Simulation summary

| crystal | space group | system | theory | remark | result |
|---|---|---|---|---|---|
| SnGe2SiC2 | P1 | - | MACE-MPA-0 (machine-learned potential) | doubtful: it relaxed to a cell whose proportions differ from the given one's by over 8% | isotropic shear modulus μ (Hill approximation) 29.26 GPa; Young's modulus (Voigt–Reuss–Hill average) 77.74 GPa; Γ-point frequency of the computational cell's topmost phonon branch 812.4 cm⁻¹; ΔE_mix vs. Cm Ge3SiC2 and Cm Sn3SiC2 8.429 meV atom⁻¹; polycrystalline Poisson's ratio ν (Hill average) 0.328; longitudinal wave speed cL in a polycrystal 4.638 km/s |
| AlMo2Ti | #216 | Ni_{Al}, 1 out of 16 | HSE06 | doubtful | substitution energy -0.01 eV |
| ordered Hf0.5Zr0.5AsS | #5 | Ge_{As}, 1 out of 10 | BEEF-vdW | - | D(E) averaged from about 0.4 eV below to about 0.4 eV above EF 0.212 states/eV per atom |
| In3AsSSe2 | #31 | Sb_{As}, 1 out of 4 | SCAN+rVV10 | doubtful: it includes the strain energy of another functional's geometry | substitution energy 0.60 eV |
| Al2Ga3Y (10-10) | #164 | thickness t = 11.7 Å | r²SCAN+SOC | - | work function 4.24 eV |
| Pt6CuSb | P4/mmm | - | SOGGA | - | D(E) averaged from about 0.4 eV below to about 0.4 eV above EF 0.752 states/eV per atom |
| CuSr2O2At | #166 | Cd_{Cu}, 1 out of 4 | HSE06 | - | calculated maximum gap around the Fermi energy 1.610 eV; calculated E_LUMO − E_HOMO 0.476 eV; net μ_spin per cell 1 Bohr magnetons; maximum site-projected spin moment 0.174 Bohr magnetons |
| ordered Cd0.5Zn0.5Se0.5Te0.5 (0 1 0) | #9 | thickness t = 4.3 Å | PBEsol | - | electron affinity (EA) 3.42 eV |
| CoRh2ScB | #123 | Rh_{B}^{0}, supercell size: 30 atoms | PBEsol | - | mean radial shift ⟨Δr⟩ of the defect's first neighbours (negative if inward) 0.063 angstrom; max. displacement of host atoms 2.205 angstrom |
| IrBa2O3 (1 0 0) | #71 | thickness t = 7.7 Å | LDA | - | D(E) averaged from about 0.2 eV below to about 0.2 eV above EF 1.052 states/eV per atom |
| GaRhSr2 | #160 | - | r²SCAN+D3(BJ) | - | average volume per atom 32.2 Å³ per atom |
| CoFCl | #11 | 2D sheet, thickness 1 layer | LDA | - | magnetic moment 1.00 Bohr magnetons per atom |
| AuLa (0 0 1) | #62 | thickness t = 5.9 Å | HSE06 | - | calculated band gap 0.00 eV |
| AlZnMg6 | #187 | Va_{Al}^{0}, supercell size: 48 atoms | SG4 | doubtful | D(E) averaged from about 0.4 eV below to about 0.4 eV above EF 0.359 states/eV per atom |
| Bi3PtBa (0 1 0) | #31 | thickness t = 13.1 Å | r2SCAN | - | surface energy per unit area 0.29 J m-2 |
| Ga2S3 | #36 | - | HISS | doubtful | conduction-band effective mass 0.57 m₀ |
| Al6In3B2C | #12 | - | r2SCAN | doubtful: the cell and its end members may not have kept one structure | ΔE_mix vs. R-3m InAl2C and R-3m InAl2B 13.39 meV atom⁻¹ |
| Ca5N2S2 | #12 | - | DD-RSH-CAM | - | calculated band gap 2.91 eV |
| ordered CaPb2TeSe1.5S0.5 | #47 | - | PBEsol | - | strong-absorption edge at α = 10 × 10⁴ cm⁻¹ 1.535 eV; reflectivity at 589 nm 47.31 %; refractive index n (λ = 589 nm) 4.773; Im(ñ) at 589 nm 1.706; refractive index n (λ = 193 nm) 0.864; Im(ñ) at 193 nm 1.842 |
| ZnCuScMg (1 1 0) | #216 | thickness t = 9.0 Å | PBEsol | - | work function 3.76 eV |
| ordered In0.625Ga0.375Te | #139 | In_{Te}^{0} (next to 1 Ga and 5 In), supercell size: 32 atoms | HSE06 | - | D(E) averaged from about 0.4 eV below to about 0.4 eV above EF 0.350 states/eV per atom |
| Hf4TiCN4 | I4/m | neutral N interstitial, 30-atom cell | r²SCAN+SOC | - | D(E) averaged from about 0.4 eV below to about 0.4 eV above EF 0.312 states/eV per atom |
| PtRh3 (1 0 0) | #139 | thickness t = 9.5 Å | HSE06 | - | calculated band gap 0.00 eV |
| ZnHfN2 | R-3m | - | PBEsol | - | average volume per atom 13.6 Å³ per atom |